V_O in low-density a-InGaZnO4 (5.24 g/cm³) by HISS + transition-state theory with r2SCAN prefactors (remark: a learned potential made the glass; not checked against measurements) → standard deviation over samples of the activation energy of the defect's diffusivity (charge +2, 100 to 400 °C) 0.27 eV
hydrogen interstitial (H_i) in amorphous In-Ga oxide with In:Ga = 1:1 by HSE06 (relaxed in HSE06) + transition-state theory with r2SCAN prefactors (remark: a learned potential made the glass; the activation energy is too high, to judge by measurements) → standard deviation over samples of the activation energy of the defect's diffusivity (charge +1, 100 to 400 °C) 0.12 eV
hydrogen interstitial (H_i) in amorphous Ga-Zn oxide with Ga:Zn = 5:1 by HSE06 (relaxed in HSE06) + transition-state theory with r2SCAN prefactors (remark: a learned potential made the glass; the activation energy is too high, to judge by measurements) → standard deviation over samples of the activation energy of the defect's diffusivity (charge +1, 100 to 400 °C) 0.31 eV
amorphous In2O3 containing an H_i defect by HISS + transition-state theory with r2SCAN prefactors (remark: a learned potential made the glass; the activation energy is too high, to judge by measurements) → standard deviation over samples of the activation energy of the defect's diffusivity (charge +1, 100 to 400 °C) 0.14 eV
hydrogen interstitial (H_i) in a-In-Ga-Zn-O with In:Ga:Zn = 4:2:3 by HISS + transition-state theory with r2SCAN prefactors (remark: a learned potential made the glass; the activation energy is too high, to judge by measurements) → standard deviation over samples of the activation energy of the defect's diffusivity (charge +1, 100 to 400 °C) 0.23 eV
V_O in a-Ga-Zn-O (Ga:Zn = 2:1) by HSE06 (relaxed in HSE06) + transition-state theory with r2SCAN prefactors (remark: a learned potential made the glass; not checked against measurements) → standard deviation over samples of the activation energy of the defect's diffusivity (charge +2, 100 to 400 °C) 0.29 eV
vacant O site in amorphous In–Ga–Zn oxide (In:Ga:Zn = 1:3:6) by HSE06 + transition-state theory with r2SCAN prefactors (remark: a learned potential made the glass; not checked against measurements) → standard deviation over samples of the activation energy of the defect's diffusivity (charge +2, 100 to 400 °C) 0.29 eV
vacant O site in amorphous In–Ga–Zn oxide (In:Ga:Zn = 2:3:1) by r2SCAN + transition-state theory (remark: a learned potential made the glass; not checked against measurements) → standard deviation over samples of the activation energy of the defect's diffusivity (charge +2, 100 to 400 °C) 0.29 eV
an O vacancy in amorphous In-Ga-Zn oxide (In:Ga:Zn = 10:1:1) by HISS + transition-state theory with r2SCAN prefactors (remark: a learned potential made the glass; not checked against measurements) → standard deviation over samples of the activation energy of the defect's diffusivity (charge +2, 100 to 400 °C) 0.09 eV
an O vacancy in amorphous In-Zn oxide (In:Zn = 1:3) by HSE06 + transition-state theory with r2SCAN prefactors (remark: a learned potential made the glass; not checked against measurements) → standard deviation over samples of the activation energy of the defect's diffusivity (charge +2, 100 to 400 °C) 0.27 eV
hydrogen interstitial (H_i) in a-In-Ga-Zn-O with In:Ga:Zn = 1:1:4 by HSE06 (relaxed in HSE06) + transition-state theory with r2SCAN prefactors (remark: a learned potential made the glass; the activation energy is too high, to judge by measurements) → standard deviation over samples of the activation energy of the defect's diffusivity (charge +1, 100 to 400 °C) 0.14 eV